{"compound": "AlSiCN", "space_group": "P3m1", "method": "hybrid DFT (HSE06)", "static permittivity": 9}